First-principles data

Crystal  Symmetry  Method  Remark  Net moment [μB per atom]
Na3Zn4InF12  R3  r²SCAN+rVV10  -  0.00
SnV6O12  R-3  r²SCAN  the magnetic order is undecided  0.53
Mg3ZnBeTe5  P1, #1  r²SCAN+rVV10  -  0.00
RbCuZrS3  P2_1/m, #11  r²SCAN  -  0.00
Ag2FeSnSe4  Pmn2_1, #31  r²SCAN+rVV10  -  0.00
Ra5Nb10O19  I4/mmm  r²SCAN  -  0.00
Ti13Nb4O4N15  P-3m1, #164  GGA-PBEsol  -  0.00
barium metatitanate  P-1, #2  HSEsol  -  0.00
zinc antimony nitride  Cc, #9  r²SCAN+rVV10  -  0.00
Ba6Ca2HgSe3O18  Immm  HSE  -  0.00
GaO(NH2)  Pmm2, #25  r²SCAN+rVV10  -  0.00
Mn2Co5Ir13  Cm, #8  r²SCAN  the magnetic order is undecided  0.00